Computed values

| crystal | space group | functional | result | measured |
|---|---|---|---|---|
| Nb4AlC3 MAX phase | - | r2SCAN | mass density 6.95 g/cm3; formation energy with respect to competing phases 12 meV atom⁻¹; cohesive energy (E_coh) 7.17 eV atom⁻¹; electronic DOS g(EF) 0.28 per eV per atom | density = 6.97 g/cm³ (ceramic) |
| titanium tantalum carbide TiTa3C4 | Pm-3m, #221 | r2SCAN | mass density 12.17 g/cm3; formation energy with respect to competing phases 1 meV atom⁻¹; cohesive energy (E_coh) 8.19 eV atom⁻¹; electronic DOS g(EF) 0.29 per eV per atom | - |
| nickel vanadium telluride NiVTe2 | P-3m1, #164 | r2SCAN | mass density 7.13 g/cm3; formation energy with respect to competing phases 115 meV atom⁻¹; cohesive energy (E_coh) 3.78 eV atom⁻¹; electronic DOS g(EF) 0.50 per eV per atom | - |
| Cs2Au3Bi4 intermetallic | Fmmm, #69 | r2SCAN | mass density 8.36 g/cm3; formation energy with respect to competing phases 32 meV atom⁻¹; cohesive energy (E_coh) 2.59 eV atom⁻¹; electronic DOS g(EF) 0.33 per eV per atom | - |
| FeSi-type CoSi | - | r2SCAN | mass density 6.86 g/cm3; formation energy with respect to competing phases -104 meV atom⁻¹; cohesive energy (E_coh) 5.18 eV atom⁻¹; electronic DOS g(EF) 0.14 per eV per atom | density = 6.5 g/cm³ (B20) |
| SnSbTe3 | P21/m, #11 | r2SCAN | mass density 6.17 g/cm3; formation energy with respect to competing phases 9 meV atom⁻¹; cohesive energy (E_coh) 2.69 eV atom⁻¹; electronic DOS g(EF) 0.50 per eV per atom | - |
| calcium yttrium niobium oxide Ca2YNbO6 | P21/c, #14 | r2SCAN | mass density 4.55 g/cm3; formation energy with respect to competing phases 10 meV atom⁻¹; cohesive energy (E_coh) 6.57 eV atom⁻¹ | - |
| Li3Tl intermetallic | Fm-3m, #225 | r2SCAN | mass density 5.11 g/cm3; formation energy with respect to competing phases -6 meV atom⁻¹; cohesive energy (E_coh) 1.96 eV atom⁻¹; electronic DOS g(EF) 0.36 per eV per atom | - |
| zirconium iron silicide ZrFe4Si2 | Pnnm, #58 | r2SCAN | mass density 6.55 g/cm3; formation energy with respect to competing phases 19 meV atom⁻¹; cohesive energy (E_coh) 5.22 eV atom⁻¹; electronic DOS g(EF) 0.53 per eV per atom | ZrFe4Si2 (P42/mnm): density = 6.63 g/cm³ |
| lanthanum oxide La2O | P4/mmm, #123 | r2SCAN | mass density 7.05 g/cm3; formation energy with respect to competing phases 40 meV atom⁻¹; cohesive energy (E_coh) 5.57 eV atom⁻¹; electronic DOS g(EF) 0.99 per eV per atom | - |
| double perovskite Ba2YBiO6 | - | r2SCAN | mass density 6.97 g/cm3; formation energy with respect to competing phases 7 meV atom⁻¹; cohesive energy (E_coh) 5.42 eV atom⁻¹ | - |
| wolframite InTaO4 | - | r2SCAN | mass density 8.23 g/cm3; formation energy with respect to competing phases -58 meV atom⁻¹; cohesive energy (E_coh) 6.25 eV atom⁻¹ | - |